DFT results

spinel Mg2VO4
functional: DFT-PBEsol
formation energy from the elements: -2.63 eV per atom

Sc3Ru2Au (101) in P4/mmm, #123, t_film = 12.3 Å
functional: DFT (r2SCAN)
nearest-neighbor distance averaged over all atoms: 2.680 angstrom
extent of the slab's atomic coordinates along the surface normal: 10.91 angstrom
shortest nearest-neighbor distance: 2.515 angstrom

ordered In0.25Ga0.5Al0.25As in I-4, #82
functional: hybrid DFT (HSE06)
theoretical widest gap in the density of states around E_F: 1.444 eV
theoretical energy gap between occupied and unoccupied states: 1.444 eV

Pd2In3 in P-3m1, #164, lead at the indium position (6-fold site), 3.7% Pb doping
functional: DFT-PBEsol
density of states within about 0.4 eV of the Fermi energy: 0.282 states/eV per atom

LaFeIrSi2 in I-4m2, #119
functional: TM
density of states within about 0.4 eV of the Fermi energy: 0.535 states/eV per atom

VFe2Pt3 in P4/mmm, #123
functional: DFT-PBEsol
V/N: 13.5 A^3/atom

Pt5NiGeSi2 (100) in I-4m2, #119, t_film = 3.9 Å
functional: vdW-DF2
density of states within about 0.2 eV of the Fermi energy: 0.446 states/eV per atom

PdBiSe in P213, (001) surface, 6.4 Å film
functional: MGGAC
theoretical minimum direct band gap: 0.574 eV

MnCoGa in I4mm, (110) surface, 4.2 Å film
functional: DFT (r2SCAN)
electron work function: 4.75 eV

YScAu2Ge2 in P3m1, #156, silver at the gold position (7-fold site), 1/8 substitution
functional: rev-vdW-DF2
remark: doubtful: the average over energy may be far from the value at the Fermi level itself, and can even change the other way
density of states within about 0.4 eV of the Fermi energy: 0.392 states/eV per atom

Pd3Ni5Ge4 in Pm, #6, neutral vacant nickel site (next to 5 Ge, 4 Ni and 4 Pd), simulation box of 24 atoms
functional: hybrid DFT (HSE06)
density of states within about 0.4 eV of the Fermi energy: 0.342 states/eV per atom

ordered MgTe0.25Se0.75 in Pm-3m, #221
functional: M06-SX
onset energy of strong light absorption (abs. coeff. 10/μm): 4.277 eV
reflectance at 589 nm: 19.31 %
real part of the complex refractive index at 589 nm: 2.568
extinction coefficient κ (λ = 589 nm): 0.000
real part of the complex refractive index at 193 nm: 2.438
extinction coefficient κ (λ = 193 nm): 2.585

PtPbAsO6 in P312, #149
functional: mTASK
density of states within about 0.4 eV of the Fermi energy: 0.291 states/eV per atom

Hf2TaGe2 in P4/mbm, #127
functional: DFT (r2SCAN)
formation energy from the elements: -0.71 eV per atom

Si2CGe in Cm, #8, neutral vacant silicon site (site 6 of 8), simulation box of 48 atoms
functional: DFT (r2SCAN)
density of states within about 0.4 eV of the Fermi energy: 0.199 states/eV per atom

ordered AgIn0.5Ga0.5SeTe in C2, #5
functional: DFT-PBEsol
V/N: 28.5 A^3/atom

silicon diselenide in P21/c, #14, tungsten at the silicon position (site 2 of 2), 1/8 substitution
functional: r2SCAN+D3(BJ)
a-axis lattice constant: 6.374 angstrom
lattice parameter b: 16.91 angstrom
unit-cell parameter c: 6.330 angstrom
average distance from the impurity site to the 4 nearest atoms: 2.370 angstrom
ΔV/V (per-atom volumes): 2.122 %

Ca4Zn3 in Fmmm, #69
functional: GAM
density of states within about 0.4 eV of the Fermi energy: 0.666 states/eV per atom

Ba2SrLu4O9 in R32, #155
functional: DFT (r2SCAN)
theoretical energy gap: 3.57 eV

21R-silicon carbide, cadmium at the silicon position (site 3 of 7), 4.76% Cd doping
functional: DFT (r2SCAN)
net magnetic moment of the simulation cell (spin only): 2 μ_B
largest single-site spin moment (m_max): 0.311 μ_B

Sc3Hf2ZrN6 (010) in C2/m, #12, t_film = 4.8 Å
functional: DFT (r2SCAN)
electron work function: 2.87 eV

Rb4NiO4 (010) in C2/m, #12, t_film = 6.3 Å
functional: hybrid DFT (HSE06)
remark: doubtful: this k-mesh is coarse for a metal
electron affinity χ: 0.52 eV

ordered Mg0.375Cd0.625Se in Pm, #6, neutral vacant selenium site (site 4 of 6), vs. pure elements, 32 atoms/cell
functional: WC
remark: doubtful: it includes the strain energy of another functional's geometry
defect formation energy: 3.19 eV

RbPt2Se3 in R-3m, #166
functional: hybrid DFT (HSE06)
a-axis lattice constant: 7.417 angstrom
unit-cell parameter c: 20.79 angstrom
ρ_calc: 7.166 g/cm3
nearest-neighbor distance averaged over all atoms: 2.633 angstrom
average distance from Se to its 3 nearest neighbors: 2.469 angstrom